Calculated properties

Formula; Symmetry; Case; Theory; Remark; Result
LaInSiSn; Pmmm, No. 47; on the lattice of LaInGaSn; r2SCAN meta-GGA; -; "mean distance to the nearest neighbour 3.233 Å; mean distance from the Si site to its 12 nearest neighbours 3.312 Å"
Sc2Ti4C3; C2/m; on the lattice of Zr4Sc2C3; r2SCAN meta-GGA; -; "mean distance to the nearest neighbour 2.214 Å; mean distance from the Ti site to its 3 nearest neighbours 2.175 Å"
CaV2PdO8; P-3; on the lattice of BaV2PdO8; r2SCAN meta-GGA; -; "mean distance to the nearest neighbour 1.822 Å; mean distance from the Ca site to its 12 nearest neighbours 2.918 Å"
AgCuHgSnSe4; I-4, No. 82; on the lattice of AgCuHgGeSe4; r2SCAN meta-GGA; -; "mean distance to the nearest neighbour 2.442 Å; mean distance from the Sn site to its 4 nearest neighbours 2.544 Å"
intermetallic TiTaNb2Mo4; R-3m, No. 166; on the lattice of TiTaW2Mo4; r2SCAN meta-GGA; -; "mean distance to the nearest neighbour 2.730 Å; mean distance from the Nb site to its 8 nearest neighbours 2.744 Å"
CuPtAl2; Cmmm; on the lattice of IrPtAl2; r2SCAN meta-GGA; -; "mean distance to the nearest neighbour 2.640 Å; mean distance from the Cu site to its 12 nearest neighbours 2.719 Å"
Na2Sc2SeTe3; C2; on the lattice of Na2Ga2SeTe3; DFT (PBEsol); -; "mean distance to the nearest neighbour 2.651 Å; mean distance from the Sc site to its 4 nearest neighbours 2.674 Å"
intermetallic HfRuIrGa; F-43m, No. 216; on the lattice of TiRuIrGa; r2SCAN meta-GGA; -; "mean distance to the nearest neighbour 2.633 Å; mean distance from the Hf site to its 8 nearest neighbours 2.633 Å"
intermetallic MgTiCuPt; I-4m2, No. 119; on the lattice of MgTiIrPt; r2SCAN meta-GGA; -; "mean distance to the nearest neighbour 2.708 Å; mean distance from the Cu site to its 12 nearest neighbours 2.787 Å"
BiSeBr; P21/m; on the lattice of BiTeBr; HSE06+D3; -; "mean distance to the nearest neighbour 2.867 Å; mean distance from the Se site to its 3 nearest neighbours 2.836 Å"
magnesium copper oxide (MgCuO2); Cmme, No. 67; +3% uniaxial strain along [010], other dimensions held; r2SCAN meta-GGA; -; "mean distance to the nearest neighbour 2.036 Å; shortest distance from Cu to its first shell of neighbours 1.945 Å; longest distance from Cu to its first shell of neighbours 2.118 Å"
intermetallic AgZn2; P-3m1, No. 164; on the lattice of PtZn2; r2SCAN meta-GGA; -; "mean distance to the nearest neighbour 2.629 Å; mean distance from the Ag site to its 12 nearest neighbours 2.763 Å"
FrCs2I3Br6; C2/m, No. 12; on the lattice of FrCs2I3Cl6; r2SCAN meta-GGA; -; "mean distance to the nearest neighbour 2.906 Å; mean distance from the Br site to its first shell of neighbours 2.692 Å"
B20 manganese silicide; -; +2.25% biaxial strain in the (001) plane, other dimensions held; r2SCAN meta-GGA; -; "mean distance to the nearest neighbour 2.349 Å; shortest distance from Si to its first shell of neighbours 2.349 Å; longest distance from Si to its first shell of neighbours 2.878 Å"
dimolybdenum trioxide (Mo2O3); R-3c, No. 167; +1.5% uniaxial strain along [11-20], other dimensions held; r2SCAN meta-GGA; -; "mean distance to the nearest neighbour 2.055 Å; shortest distance from O to its first shell of neighbours 2.055 Å; longest distance from O to its first shell of neighbours 2.137 Å"
intermetallic Pd7In; I4/mmm, No. 139; +3% uniaxial strain along [100], other dimensions held; r2SCAN meta-GGA; -; "mean distance to the nearest neighbour 2.790 Å; shortest distance from Pd to its first shell of neighbours 2.780 Å; longest distance from Pd to its first shell of neighbours 2.854 Å"
intermetallic WCoCu; Imm2, No. 44; on the lattice of WCoPt; r2SCAN meta-GGA; -; "mean distance to the nearest neighbour 2.629 Å; mean distance from the Cu site to its 12 nearest neighbours 2.691 Å"
trigonal Se; P3121; +3.38% shear strain between [0001] and [1-100]; r2SCAN+D3(BJ); doubtful: two programs disagree under rev-vdW-DF2; "mean distance to the nearest neighbour 2.382 Å; shortest distance from Se to its first shell of neighbours 2.382 Å; longest distance from Se to its first shell of neighbours 2.386 Å"
cadmium scandium indium oxide (Cd2Sc3InO8); R-3m, No. 166; -3.6% biaxial strain in the (0001) plane, other dimensions held; r2SCAN meta-GGA; -; "mean distance to the nearest neighbour 2.089 Å; shortest distance from O to its first shell of neighbours 2.071 Å; longest distance from O to its first shell of neighbours 2.144 Å"
scandium zinc antimonide (Sc2ZnSb); Amm2, No. 38; on the lattice of Y2ZnSb; r2SCAN meta-GGA; -; "mean distance to the nearest neighbour 2.942 Å; mean distance from the Sc site to its 7 nearest neighbours 3.144 Å"
Ti2NAs; P6_3/mmc, No. 194; on the lattice of Ti2NP; r2SCAN meta-GGA; -; "mean distance to the nearest neighbour 2.213 Å; mean distance from the As site to its 6 nearest neighbours 2.530 Å"
gallium sesquitelluride (Ga2Te3); I4_1md, No. 109; +1.5% biaxial strain in the (001) plane, other dimensions held; r2SCAN meta-GGA; -; "mean distance to the nearest neighbour 2.613 Å; shortest distance from Te to its first shell of neighbours 2.596 Å; longest distance from Te to its first shell of neighbours 2.698 Å"
Cu2SnSb; R3m; on the lattice of Au2SnSb; r2SCAN meta-GGA; -; "mean distance to the nearest neighbour 2.683 Å; mean distance from the Cu site to its 7 nearest neighbours 2.861 Å"
TiMn2Ga; Fm-3m; +2.4% biaxial strain in the (001) plane, other dimensions held; r2SCAN meta-GGA; doubtful; "mean distance to the nearest neighbour 2.687 Å; shortest distance from Ga to its first shell of neighbours 2.687 Å; longest distance from Ga to its first shell of neighbours 2.687 Å"
cesium lanthanum oxide (CsLaO2); P6_3/mmc, No. 194; on the lattice of FrLaO2; HSE06 hybrid DFT; -; "mean distance to the nearest neighbour 2.660 Å; mean distance from the Cs site to its 6 nearest neighbours 3.192 Å"
Ga4Al3NAs6; R3m, No. 160; on the lattice of Ga4Al3NP6; r2SCAN meta-GGA; -; "mean distance to the nearest neighbour 2.267 Å; mean distance from the As site to its 4 nearest neighbours 2.341 Å"
AcBr2I; Cmcm, No. 63; +3% uniaxial strain along [010], other dimensions held; r2SCAN meta-GGA; -; "mean distance to the nearest neighbour 3.254 Å; shortest distance from Br to its first shell of neighbours 3.202 Å; longest distance from Br to its first shell of neighbours 4.037 Å"
intermetallic CuAl; P6/mmm, No. 191; on the lattice of NiAl; r2SCAN meta-GGA; -; "mean distance to the nearest neighbour 2.441 Å; mean distance from the Cu site to its 10 nearest neighbours 2.444 Å"
CdAlSbSe; R3m; -3% biaxial strain in the (0001) plane, other dimensions held; HSE06 hybrid DFT; -; "mean distance to the nearest neighbour 2.514 Å; shortest distance from Al to its first shell of neighbours 2.404 Å; longest distance from Al to its first shell of neighbours 2.597 Å"
vanadium niobium tungsten carbide (VNbWC3); I4mm, No. 107; +1.5% uniaxial strain along [100], other dimensions held; r2SCAN meta-GGA; -; "mean distance to the nearest neighbour 2.100 Å; shortest distance from Nb to its first shell of neighbours 2.105 Å; longest distance from Nb to its first shell of neighbours 2.312 Å"
intermetallic TaPt2; Immm, No. 71; +1.2% shear strain between [100] and [010]; r2SCAN meta-GGA; -; "mean distance to the nearest neighbour 2.779 Å; shortest distance from Pt to its first shell of neighbours 2.779 Å; longest distance from Pt to its first shell of neighbours 2.873 Å"
HfPt4S10; C2/m; on the lattice of HfSn4S10; r2SCAN+rVV10; -; "mean distance to the nearest neighbour 2.431 Å; mean distance from the Pt site to its 6 nearest neighbours 2.424 Å"